{"compound": "Al3Sc", "space_group": "Pm-3m", "system": "Ge on Al's site", "method": "DFT (r2SCAN)", "remark": "not checked against measurements", "defect formation energy of dissolved Ge, chemical potentials fixed by bulk Ge and bulk Al [eV]": 0.33}
{"compound": "gaseous CoF4", "system": "name: cobalt tetrafluoride", "method": "PBE0-D3(BJ)//ωB97X-D3(BJ)", "remark": "not checked against measurements", "vertical IE [eV]": 14.40, "EA_vert [eV]": 5.01, "adiabatic electron affinity [eV]": 5.42, "vertical detachment energy (VDE) of the anion [eV]": 5.87}
{"compound": "amorphous InGaZnO4 (cooled at 270 K/ps)", "system": "O atom (bonded to 1 In, 2 Ga and 1 Zn; 3.67 Å from the defect) at interstitial H (charge -1; as H on metal; nearest metals Zn at 1.7 Å, In at 1.8 Å, Ga at 3.0 Å, Zn at 3.0 Å and Ga at 3.5 Å)", "method": "LAK on r2SCAN geometries", "remark": "such values missed their lab check; a learned potential made the glass; usually not the lowest form at this charge", "nuclear quadrupole coupling constant C_Q of ¹⁷O [MHz]": 3.21}
{"compound": "Ga-Zn-O in the amorphous phase (Ga:Zn at. ratio 1:2)", "system": "O atom (bonded to 2 Ga and 2 Zn; 3.13 Å from the defect) at interstitial H (charge -1; as H on metal; nearest metals Ga at 1.5 Å, Zn at 2.2 Å, Zn at 2.3 Å, Zn at 2.9 Å and Zn at 3.4 Å)", "method": "DFT (r2SCAN)", "remark": "such values missed their lab check; a learned potential made the glass; usually not the lowest form at this charge", "nuclear quadrupole coupling constant C_Q of ¹⁷O [MHz]": 2.65, "EFG asymmetry parameter η": 0.59}
{"compound": "ZrO2 in the monoclinic P21/c phase with cation-site fractions of 12.5% Gd and 6.25% Ge and a compensating O-site vacancy fraction of 3.12%", "system": "stress-free, one quasi-random Zr26Gd4Ge2O62 cell", "method": "DFT (LDA)", "ε_r^S (static, mean)": 18.7, "lowest principal clamped static permittivity ε^S": 16.5, "middle eigenvalue of the static dielectric tensor at fixed strain": 19.0, "highest principal static relative permittivity at constant strain": 20.5}
{"compound": "gaseous Ru(allyl)Br(CO)⁺", "system": "cation of: (allyl)bromo(carbonyl)ruthenium", "method": "ωB97M-V//ωB97X-D3(BJ)", "ground-state multiplicity": 2}
{"compound": "gas-phase reaction TeH(OtBu) → TeH(OH) + Me2C=CH2", "method": "ωB97M-V//PBE0-D3(BJ) in PySCF", "remark": "not checked against measurements", "enthalpy of activation, ΔH‡, at T = 298 K for one step [kJ mol⁻¹]": 227.0}
{"compound": "acetylacetone (enol) adsorbed on bare C54-TiSi2(001)", "system": "coverage 0.64 per nm², intact", "method": "optB88-vdW", "remark": "the thin slab distorts; the surface is metastable, as it has a lower form", "minimum O-Ti distance between adsorbate O and surface Ti [angstrom]": 1.88}
{"compound": "amorphous oxide with a metal composition of In:Ga:Zn = 2:1:2", "system": "O atom (bonded to 3 In; to 3 In and 1 Zn without the defect; 3.50 Å from the defect) at interstitial H (charge -1; as a hydroxyl; nearest metals Zn at 2.3 Å, Zn at 2.4 Å, In at 2.5 Å, In at 2.7 Å and In at 3.3 Å)", "method": "DFT (r2SCAN)", "remark": "not checked against measurements; a learned potential made the glass; metals trap two of the electrons, and in HSE06 such forms are almost never as stable as charge +1; includes a lasting rearrangement of the glass; without the cell's charged background, about 0.2 eV higher per unit of positive charge; with the core hole its sign may differ", "O 1s BE shift (initial state only) vs. mean O BE of the defect-free film [eV]": -0.21, "initial-state O 1s core-level binding energy shift relative to the same atom in the defect-free structure [eV]": -0.36}
{"compound": "AlMe3 adsorbed on bare α-quartz SiO2(0001), closed by siloxane bridges", "system": "coverage 0.70 per nm², intact", "method": "RPBE-D3//r2SCAN+rVV10", "remark": "not checked against measurements", "adsorption energy referenced to half a gas-phase Al2Me6 dimer [eV]": -0.04}
{"compound": "Si(100)-(2×1), with one Cl on each dimer atom", "system": "etch step (*Ge)(*Si)(*SiCl)SiCl + Cl2(g) → (*Ge)(*Si)SiCl2 + *SiCl2 (Cl2 breaking the Si-Si dimer bond; Ge in place of one of the site's Si neighbours), 1.18 nm² cell", "method": "rev-vdW-DF2//r2SCAN+rVV10", "remark": "not checked against measurements", "pre-reaction adsorption energy, negative for a bound state [eV]": -0.16, "product energy with respect to the separated reactants [eV]": -1.48}
{"compound": "gas-phase conversion of Zn(CH3)2 to Zn(SiH3)(CH3) via silylation by SiH4 with release of CH4", "method": "ωB97M-V//ωB97X-D3(BJ)", "remark": "not checked against measurements", "298 K reaction enthalpy [kJ mol⁻¹]": -35.7, "Gibbs free energy of reaction at 100 °C and 1 bar [kJ mol⁻¹]": -35.5, "Gibbs free energy of reaction at 200 °C and 1 bar [kJ mol⁻¹]": -35.3, "Gibbs free energy of reaction at 300 °C and 1 bar [kJ mol⁻¹]": -35.0, "Gibbs free energy of reaction at 400 °C and 1 bar [kJ mol⁻¹]": -34.7}
{"compound": "CH3C(CH2)NC(CH3)NCCH3* ⟶ CH3CNC(CH3)NC(CH2)CH2* + H* at the Ni-terminated (100) facet of δ-phase Ni2Si (lattice constants b < a < c)", "method": "RPBE//rev-vdW-DF2", "activation energy (E_a) relative to the adsorbed reactant state [eV]": 0.97}
{"compound": "clean ruthenium (0001) surface", "system": "reaction HfCp(NMe2)3 → C11H22HfN3* + H* (by C-H scission; HfCp(NMe2)3 = (cyclopentadienyl)tris(dimethylamido)hafnium) at a full inhibitor layer of bis(dimethylamino)dimethylsilane (bound by SiMe2(NMe2)2 → SiC6H17N2* + ½ H2; 1.9 per nm²), 1.57 nm² cell, gas at 10 Pa", "method": "transition-state theory on r2SCAN+rVV10", "remark": "not checked against measurements; an unconfirmed saddle; assumes that the H is carried off; the inhibitors move aside, over an unknown barrier; with estimated vibrations", "log10 of the site-normalised net rate (s⁻¹) at 150 °C, parallel reactions not considered": -9.3, "log10 of the site-normalised net rate (s⁻¹) at 250 °C, parallel reactions not considered": -8.8, "log10 of the site-normalised net rate (s⁻¹) at 350 °C, parallel reactions not considered": -8.5}
{"compound": "β-Si3N4(0001) with 6.0 NH2 and 6.0 NH per nm²", "system": "reaction N-SiH2I* + H → N-SiH2* + HI (ligand's removal by a hydrogen atom; following N-H* + SiH2I2 → N-SiH2I* + HI; the grafted Si is bonded to one NH of the surface), 1.50 nm² cell", "method": "HSE06-D3(BJ)//r2SCAN+rVV10 with a ωB97M-V cluster correction", "remark": "not checked against measurements", "energy of the separated products relative to the separated reactants [eV]": 0.42, "relative energy of the adsorbed product state before desorption (separated reactants = 0) [eV]": 0.08, "energy of desorption of the volatile reaction product [eV]": 0.34}
{"compound": "post-reaction complex of the ligand exchange GaF3 + Al(CH3)2Cl → GaClF2 + Al(CH3)2F in the gas phase", "system": "singlet", "method": "ωB97X-D3(BJ)", "gallium–fluorine distance for the bond that the reaction cleaves [angstrom]": 1.90, "MBO of the Ga–F bond that breaks in the reaction": 0.56, "aluminum–chlorine distance for the bond that the reaction cleaves [angstrom]": 4.32, "MBO of the Al–Cl bond that breaks in the reaction": 0.00, "r(Ga–Cl) for the bond made in the reaction [angstrom]": 2.10, "Mayer bond index of the Ga-Cl bond that the reaction creates": 1.20}
{"compound": "gas-phase dissociation Pt(O2CH)⁻ (rearranged) → Pt⁻ + O2CH", "method": "ωB97M-V//ωB97X-D3(BJ)", "remark": "not checked against measurements", "reaction energy for dissociation at 0 K [eV]": 3.46}
{"compound": "aqueous cleavage of the Si-H bond of Si(BH3⁻)(SiH3)(OH)-H (a cluster model of silicon with boron) by HF2⁻", "system": "3 further explicit waters, etchant at 1 mol/L, direct path with no adduct", "method": "PBE0-D3(BJ)/SMD//B3LYP-D4", "remark": "this method missed its lab check; the change with temperature is unreliable; continuum solvation is poor at so high a charge", "log₁₀(k_TST/s⁻¹) per bond (80 °C, [etchant] = 1 M)": -3.2}
{"compound": "amorphous oxide with a metal composition of In:Ga:Zn = 1:1:4", "system": "In atom (neighbours O at 2.11, 2.16, 2.19, 2.30, 2.31 and 2.33 Å; nearest metal Zn at 3.01 Å; 4.56 Å from the defect) at an O vacancy (charge +1; the missing O was bonded to 1 Ga and 2 Zn; nearest metals Zn at 1.8 Å, Ga at 1.9 Å, Zn at 2.3 Å, Zn at 3.5 Å and Zn at 3.6 Å)", "method": "LAK on r2SCAN geometries", "remark": "not checked against measurements; a learned potential made the glass; the isotropic part lacks core polarization; this form is never the stable one in HSE06", "a_iso(¹¹⁵In) [MHz]": 40.6, "weakest principal hyperfine coupling to the indium-115 nucleus [MHz]": 37.5, "principal value of A(¹¹⁵In) with the second-largest magnitude [MHz]": 38.0, "largest-magnitude eigenvalue of the In-115 hyperfine matrix [MHz]": 46.1}
{"compound": "missing O atom near the interface of amorphous HfO2 with amorphous InGaZnO4", "system": "2.4 Å into the amorphous InGaZnO4 from interface 1, total charge +1, reaction: H in the O vacancy → the vacancy + H on a nearby anion", "method": "hybrid DFT (HSE06)", "remark": "one path at one site in one model; the products have a lower arrangement; not checked against measurements", "activation energy of the reverse reaction [eV]": 0.54, "reaction energy [eV]": 0.67}
{"compound": "amorphous In-Ga-Zn oxide (In:Ga:Zn = 5:1:3)", "system": "Zn atom (bonded to 4 O; 3.49 Å from the defect) at an O vacancy holding one H (charge -1; as H on metal; the missing O was bonded to 2 In, 1 Ga and 1 Zn; nearest metals In at 1.8 Å, In at 1.9 Å, In at 2.7 Å, In at 3.3 Å and Ga at 3.6 Å)", "method": "HSE06 on r2SCAN geometries", "remark": "such values missed their lab check; a learned potential made the glass; it may ionize in a larger cell; metals trap two of the electrons, and in HSE06 such forms are almost never as stable as charge +1", "⁶⁷Zn C_Q [MHz]": 16.4}
{"compound": "transition state in the aqueous cleavage of the Ge-H bond of GeH(GeH3)2-H (a cluster model of germanium) by NH2O⁻", "system": "3 further explicit waters, etchant at 1 mol/L, direct path with no adduct; at this point: Ge-O forms, Ge-H breaks and 2 H transfers", "method": "ωB97M-V/SMD//B3LYP-D4", "Ge–H(leaving group) Wiberg bond index": 0.18, "central Ge atomic charge (IAO) [e]": 0.47, "IAO charge q(H) of the leaving atom [e]": -0.30, "Wiberg bond index of the forming Ge–O bond": 0.55}
{"compound": "short-circuited Zr(0001)/Pca2_1-Hf0.5Zr0.5O2(001)/Zr(0001) heterostructure", "system": "8 cation planes thick, ordered alloy, hcp Zr strained to fit the film, abrupt single-domain model, polarization counted from cubic fluorite", "method": "r2SCAN+rVV10", "remark": "this method missed its lab check; the electrode is strained by up to 6.6%; an electrode reconstructed; includes any change in the interface's bonding", "Φ_n(P away from electrode) − Φ_n(P toward electrode) [eV]": -0.45, "n-type SBH difference between polarization states (away from minus toward the electrode, scaled to large film thickness) [eV]": -0.39, "λ_eff of the electrode/film interface [angstrom]": -0.032}
{"compound": "amorphous In2O3", "system": "11 O atoms (those within 4 Å of the defect) at interstitial H (charge -1; as H on metal; nearest metals In at 1.8 Å, In at 2.0 Å, In at 2.5 Å, In at 3.3 Å and In at 3.7 Å)", "method": "DFT (r2SCAN)", "remark": "not checked against measurements; a learned potential made the glass; usually not the lowest form at this charge; without the cell's charged background, about 0.2 eV higher per unit of positive charge", "average initial-state O 1s BE shift vs. the same atoms in the defect-free cell [eV]": -0.17}
{"compound": "ZrO2:Ca (Pca2₁, 3.12% cation-site substitution, 1.56% of O sites vacant for charge balance)", "system": "(001) film at -1% biaxial strain, one quasi-random Zr31CaO63 cell, uniform polarization reversal through the tetragonal structure", "method": "DFT (LDA)", "remark": "not checked against measurements", "polarization reversal barrier [meV per formula unit]": 28.1, "ΔE(reversed − initial), same dopant site occupancy [meV per formula unit]": 14.9, "half of the polarisation reversal 2P_s along the c-axis [μC/cm²]": 53.2}
{"compound": "aqueous reaction HF + H16Ge10O2 (SMILES [OH][Ge]1([OH])[GeH]2[GeH2][GeH]3[GeH2][GeH]([GeH2]2)[GeH2][GeH]1[GeH2]3) → H17FGe10O2 (SMILES [OH][Ge]([OH])([F])[GeH]1[GeH2][GeH]2[GeH2][GeH2][GeH2][GeH]([GeH2]2)[GeH2]1)", "system": "undissociated molecules at 1 mol/L in pure water, no explicit solvent", "method": "PBE0-D3(BJ)/SMD//B3LYP-D4", "remark": "checked against only a few measurements; the continuum hydrates HF too weakly", "Gibbs free energy change for the reaction at 25 °C [kJ mol⁻¹]": -0.1}
{"compound": "In-Ga-O in the amorphous phase (In:Ga at. ratio 1:1)", "system": "O atom (neighbours Ga at 1.96 Å (which has 5 O), In at 2.10 Å (6 O), In at 2.27 Å (5 O), In at 2.37 Å (4 O); 2.84 Å from the defect) at an O vacancy (charge +1; the missing O was bonded to 2 In and 1 Ga; nearest metals In at 2.0 Å, Ga at 3.1 Å, In at 3.1 Å, Ga at 3.2 Å and Ga at 3.2 Å)", "method": "HSE06 on r2SCAN geometries", "remark": "not checked against measurements; a learned potential made the glass; this form is never the stable one in HSE06", "¹⁷O a_iso [MHz]": -71.0, "smallest-magnitude principal value of the ¹⁷O hyperfine tensor [MHz]": -61.7, "intermediate-magnitude ¹⁷O A-tensor principal component [MHz]": -61.8, "¹⁷O hyperfine principal value (largest in magnitude) [MHz]": -89.4}
{"compound": "HfO2", "space_group": "Pca21", "system": "interstitial Ni, in the growth that favours it most, with chemical potentials relative to the elements of 0 eV for Ni", "method": "r2SCAN with HSE06 band edges", "remark": "a lower state may be missing; not checked against measurements", "defect formation energy at mid-gap [eV]": 3.21}
{"compound": "free-standing (01-11) film of 4 cation layers cut from hexagonal (P-3m1) La2O3", "system": "indexed on a 3.9 × 3.9 × 6.1 Å cell, bare", "method": "LDA on r2SCAN+rVV10 geometries", "remark": "not checked against measurements", "surface energy σ (mean of both faces) [J/m2]": 0.85, "energy relative to the bulk hexagonal (P-3m1) phase [meV per cation]": 364.8, "unsigned vacuum potential jump ΔV_vac between opposite faces [eV]": 0.00}
{"compound": "α-AlF3(11-20)", "system": "ligand transfer F* + Al(CH3)3 → CH3* + AlF(CH3)2, which hands CH3 to a top Al atom (originally bonded to 5 F), 1.39 nm² cell", "method": "rev-vdW-DF2//r2SCAN+rVV10", "remark": "not checked against measurements", "pre-reaction adsorption energy, negative for a bound state [eV]": -1.71, "net reaction energy including product desorption, relative to the separated reactants [eV]": -0.35, "reaction energy with products still adsorbed, relative to the separated reactants [eV]": -1.91, "energy to desorb the gaseous product [eV]": 1.56}
{"compound": "•Ge≡O3 defect near the GeO2/Ge(001) interface", "system": "3.7 Å into the amorphous GeO2 from interface 2, total charge 0, reaction: Ge-H + HF → Ge-F + H2", "method": "HISS + transition-state theory with a kT/h prefactor", "remark": "one path at one site in one model; not checked against measurements", "order of magnitude, log10(k/s⁻¹), of the forward rate with zero-point vibrational energy correction at 125 °C": -10.8, "order of magnitude, log10(k/s⁻¹), of the forward rate with zero-point vibrational energy correction at 400 °C": -0.9, "log10 of the backward rate constant in s⁻¹, including ZPE correction, at 125 °C": -12.5, "log10 of the backward rate constant in s⁻¹, including ZPE correction, at 400 °C": -1.9}
{"compound": "gaseous MoCl5(NHMe2)⁺", "system": "singlet, cation of: pentachloro(dimethylamine)molybdenum", "method": "ωB97X-D3(BJ)", "remark": "a ground state's spin is unsure", "shortest Mo–Cl bond length (central atom to ligand) [angstrom]": 2.175, "longest center-to-ligand Mo–Cl distance [angstrom]": 2.246, "r(Mo-N) [angstrom]": 2.340, "minimum Cl-Mo-Cl angle [deg]": 88, "maximum Cl–Mo–Cl valence angle [deg]": 165, "minimum Cl-Mo-N angle [deg]": 79}